Calculated properties

gaseous CH2FI, name: fluoroiodomethane; ωB97X-D3(BJ); Hirshfeld charge on the C atom: 0.00 e; Hirshfeld charge on each H atom: 0.06 e; Hirshfeld charge on the F atom: -0.10 e; Hirshfeld charge on the I atom: -0.02 e
gaseous CH2Br, name: bromomethyl radical; ωB97X-D3(BJ); Hirshfeld charge on the C atom: -0.11 e; Hirshfeld charge on each H atom: 0.06 e; Hirshfeld charge on the Br atom: 0.00 e; Hirshfeld spin population on the C atom: 0.73; Hirshfeld spin population on each H atom: 0.04; Hirshfeld spin population on the Br atom: 0.18
gaseous CHFClI⁻, doublet, in loosely held pieces, anion of: chlorofluoroiodomethane; ωB97X-D3(BJ); Hirshfeld charge on the C atom: -0.02 e; Hirshfeld charge on the H atom: 0.04 e; Hirshfeld charge on the F atom: -0.10 e; Hirshfeld charge on the Cl atom: -0.07 e; Hirshfeld charge on the I atom: -0.85 e; Hirshfeld spin population on the C atom: 0.69
gaseous CH4⁺, doublet, cation of: methane; ωB97X-D3(BJ); Hirshfeld charge on the C atom: 0.20 e; least positive Hirshfeld charge on one H atom: 0.15 e; most positive Hirshfeld charge on one H atom: 0.24 e; Hirshfeld spin population on the C atom: 0.63; lowest Hirshfeld spin population on one H atom: 0.03; highest Hirshfeld spin population on one H atom: 0.16
gaseous CHF2I, name: difluoroiodomethane; ωB97X-D3(BJ); Hirshfeld charge on the C atom: 0.10 e; Hirshfeld charge on the H atom: 0.07 e; Hirshfeld charge on each F atom: -0.09 e; Hirshfeld charge on the I atom: 0.00 e
gaseous CF3Br⁻, doublet, anion of: bromotrifluoromethane; ωB97X-D3(BJ); Hirshfeld charge on the C atom: 0.08 e; Hirshfeld charge on each F atom: -0.14 e; Hirshfeld charge on the Br atom: -0.66 e; Hirshfeld spin population on the C atom: 0.51; Hirshfeld spin population on each F atom: 0.06; Hirshfeld spin population on the Br atom: 0.30
gaseous COCl2⁺, doublet, cation of: carbonyl chloride; ωB97X-D3(BJ); Hirshfeld charge on the C atom: 0.23 e; Hirshfeld charge on the O atom: 0.13 e; Hirshfeld charge on each Cl atom: 0.32 e; Hirshfeld spin population on the C atom: 0.01; Hirshfeld spin population on the O atom: 0.78; Hirshfeld spin population on each Cl atom: 0.10
gaseous CF3Br, name: bromotrifluoromethane; ωB97X-D3(BJ); Hirshfeld charge on the C atom: 0.21 e; Hirshfeld charge on each F atom: -0.07 e; Hirshfeld charge on the Br atom: 0.00 e
gaseous CH2ClBr, name: bromochloromethane; ωB97X-D3(BJ); Hirshfeld charge on the C atom: -0.05 e; Hirshfeld charge on each H atom: 0.07 e; Hirshfeld charge on the Cl atom: -0.05 e; Hirshfeld charge on the Br atom: -0.04 e